Computed values

compound, symmetry, method, average DOS within approximately ±0.4 eV of the Fermi level [states/eV per atom], spin polarization near EF [%], largest on-site spin moment [μ_B]
NiCoMo₂, P4/mmm, r²SCAN+rVV10, 0.728, 16.42, 1.249